First-principles data

Task: estimate the HISS result for HfSnS2Te2 [Cm].
Answer: electronic DOS in a window of about ±0.4 eV centered on the Fermi energy 0.178 states/eV per atom

Task: estimate the BEEF-vdW result for the (101) surface plane of tetragonal AuNiSn₄ [P4/mmm, no. 123] (7.4 Å film) (remark: doubtful: it includes the strain energy of another functional's geometry).
Answer: surface energy γ 0.35 J m⁻²

Task: estimate the N12-SX result for monoclinic Cd₂CsP₂Rb [C2/m, no. 12].
Answer: theoretical bandgap energy 1.04 eV

Task: estimate the HSE06+D3 result for an ultrathin sheet of monoclinic AsSe₂ [C2/m, no. 12] (3 layers).
Answer: cleaving energy 0.28 J m⁻²

Q: What does hybrid DFT (HSE06) give for orthorhombic AlMg₂Pt₃ [Cmmm, no. 65]?
A: The electronic DOS in a window of about ±0.4 eV centered on the Fermi energy is 0.180 states/eV per atom.

Q: What does DFT (PBEsol) give for the (11-20) surface plane of hexagonal Ca₃InO [P6₃/mmc, no. 194] (13.7 Å film)?
A: The E_vac − E_F is 3.29 eV.

Task: estimate the DFT (r2SCAN) result for a neutral Pt-on-Co antisite in Co2PtTe4 [Fd-3m] (28-atom cell, from the pure elements).
Answer: defect formation enthalpy ΔH_f -0.70 eV

Q: What does DFT (r2SCAN) give for tetragonal AlCaGa₅Ir [P4mm, no. 99]?
A: The V/N is 18.9 Å^3/atom.

Task: estimate the DFT (PBEsol) result for monoclinic F₆MoSr [C2, no. 5].
Answer: maximum local spin moment 1.680 Bohr magnetons

Q: What does AM05 give for the (110) surface plane of tetragonal Al₄Pt₂RhRu [P4mm, no. 99] (10.9 Å film) (remark: doubtful: it includes the strain energy of another functional's geometry)?
A: The surface energy γ is 1.84 J m⁻².

Task: estimate the HISS result for a sheet of Mo5S7SeTe2 (remark: doubtful).
Answer: E_vac − E_CBM 4.06 eV

Task: estimate the hybrid DFT (HSE06) result for chalcopyrite-type CuN₂P.
Answer: theoretical largest gap near E_F 3.332 eV and theoretical HOMO-LUMO gap 3.332 eV